Computed values

Calculations on aqueous-phase [Co(C$_4$H$_4$O$_6$)(H$_2$O)$_3$] (octahedral, quartet, ligand bound by 1 alcohol OH and 2 carboxyl O, protonated at alcohol O and coordinated alcohol O; ligand, in any protonation state: L-tartrate) with ωB97M-V/SMD//B3LYP-D4 with no outer waters yield a lowest Wiberg bond order from Co to the ligand's carboxyl O of 0.19, a highest Wiberg bond order from Co to the ligand's carboxyl O of 0.20, a Wiberg bond order from Co to the ligand's alcohol OH of 0.13, a lowest Wiberg bond order from Co to water of 0.14 and a highest Wiberg bond order from Co to water of 0.16.